DFT results

Formula  Symmetry  Case  Method  Result
Si  Fd-3m  ordered alloy with Ge substituting for 1 of 8 Si atoms, Si7Ge (P-43m), uncharged cell, stretched in the [111] direction with all other strains free to relax  DFT (r2SCAN)  bond length d of the most stretched Si–Si pair at a tensile strain of 0% 2.359 Å; bond length d of the most stretched Si–Si pair at a tensile strain of 1% 2.374 Å; bond length d of the most stretched Si–Si pair at a tensile strain of 2.5% 2.397 Å; bond length d of the most stretched Si–Si pair at a tensile strain of 5% 2.441 Å; bond length d of the most stretched Si–Si pair at a tensile strain of 7.5% 2.490 Å; bond length d of the most stretched Si–Si pair at a tensile strain of 10% 2.545 Å
CoSi2  Fm-3m  fluorite structure, [111] tension at a constant hydrostatic pressure of 4 GPa, other stress components relaxed, stress and strain relative to the hydrostatic state  DFT (r2SCAN)  bond length d of the most stretched Si–Si pair at a tensile strain of 0% 2.639 Å; bond length d of the most stretched Si–Si pair at a tensile strain of 1% 2.657 Å; bond length d of the most stretched Si–Si pair at a tensile strain of 2.5% 2.685 Å; bond length d of the most stretched Si–Si pair at a tensile strain of 5% 2.735 Å; bond length d of the most stretched Si–Si pair at a tensile strain of 7.5% 2.795 Å; bond length d of the most stretched Si–Si pair at a tensile strain of 8.8% 2.826 Å